DFT results

| formula | space group | system | functional | remark | result |
|---|---|---|---|---|---|
| orthorhombic Mg₂OS | #59 | - | r²SCAN | - | dE_g/dT at room temperature -0.65 meV/K; zero-point renormalization of the band gap -310 meV; band-gap renormalisation ΔE_g at room temperature -329 meV; ΔE_g (0 K → 300 K) -19 meV; mean ε_∞ 4.10 |
| tetragonal CuAlCl₄ (copper aluminum chloride) | #112 | - | HSE | - | electronic dielectric constant 2.80; refractive index (RI) 1.67; birefringence 0.032; sub-gap reflectivity R 0.063; α_e 13.2 Å³ per formula unit |
| cubic Mn₃Pd₂₀P₆ (manganese palladium phosphide) | #225 | - | r²SCAN | without LO-TO splitting | ω_max(Γ) 390 cm⁻¹ |
| monoclinic SrPdSe₂O₆ | #15 | - | r²SCAN | - | phonon cutoff frequency 862 cm⁻¹; highest LO phonon frequency at Γ 862 cm⁻¹; arithmetic mean of the phonon frequencies 340 cm⁻¹; θ_D (from mean phonon frequency) 651 K; largest phonon band gap 81 cm⁻¹; vibrational energy at 0 K 63.1 meV/atom |
| tetragonal K₂PdBr₄ (potassium palladium bromide) | #123 | - | r²SCAN | - | Fröhlich binding energy for holes 116 meV; electron Fröhlich polaron binding energy 60 meV |
| C5H8LiNO4 | P1 | holes | r2SCAN with spin–orbit coupling | The holes are so heavy that they may hop rather than move in bands, which the calculation assumes | Seebeck coefficient (1e+18 cm⁻³ doping, 900 K) 798 μV K⁻¹; Seebeck coefficient (1e+19 cm⁻³ doping, 900 K) 599 μV K⁻¹; Seebeck coefficient (1e+20 cm⁻³ doping, 900 K) 401 μV K⁻¹; Seebeck coefficient (1e+21 cm⁻³ doping, 900 K) 202 μV K⁻¹ |
| double perovskite RuErSr₂O₆ | - | at 600 K | r²SCAN | - | median mean free path of heat carriers 10 nm; median v_g of heat-carrying phonons 2.8 km/s; median τ_ph (heat carriers) 3.4 ps |
| Ba5Nd8Mn4O21 | I4/m | at 300 K | r2SCAN+U | - | 3rd-order/2nd-order force ratio in percent for thermal displacements with classical statistics 15; 100 × τ_4ph⁻¹/τ_total⁻¹ for heat-carrying modes 15; off-diagonal contribution to lattice thermal conductivity in percent 53 |
| cubic Y₂Ru₂O₇ (yttrium ruthenium oxide) | #227 | - | PBEsol+U | - | highest longitudinal-optic (LO) polar mode frequency 694 cm⁻¹ |
| layered double perovskite CdBi₂Cs₄Cl₁₂ | - | - | r2SCAN+rVV10 | - | average on-site harmonic force constant for cesium 18 N/m; average on-site harmonic force constant for bismuth 164 N/m; average on-site harmonic force constant for cadmium 101 N/m; average on-site harmonic force constant for chlorine 50 N/m |
| rhombohedral Ba₂EuTaO₆ (barium europium tantalum oxide) | #148 | - | r²SCAN | - | square root of the per-axis mean-square displacement (MSD) of Ba at 298 K 0.095 Å; square root of the per-axis mean-square displacement (MSD) of Eu at 298 K 0.067 Å; square root of the per-axis mean-square displacement (MSD) of Ta at 298 K 0.061 Å; square root of the per-axis mean-square displacement (MSD) of O at 298 K 0.115 Å |
| 1T-SnS₂ | - | - | r2SCAN+rVV10 | - | axial thermal expansivity (1/a)(da/dT) at room temperature 8.4 ppm/°C; coefficient of linear thermal expansion (CLTE) parallel to b at room temperature 8.4 ppm/°C; c-axis CTE at room temperature 16.6 ppm/°C |